First-principles data

Ge3 La2 Mg6, film with its surfaces parallel to the (10-10) planes, about 7 Å thick (on the ordered crystal's own axes), with Pb for the outermost Ge by optB86b-vdW => density of states within about 0.2 eV of the Fermi level 0.611 states/eV per atom
C3 Ti2 W2(0 0 1) surface (C2/m, no. 12), 15.4 Å film by HSE06 => density of states within about 0.2 eV of the Fermi level 0.299 states/eV per atom